First-principles data

## MeSH adsorbed on Ir(111), with a quarter layer of O in fcc hollows (2×2), molecular adsorption, coverage 0.98 nm⁻²
RPBE results
remark: not checked against measurements
adsorption energy E_ads (negative = exothermic): -0.77 eV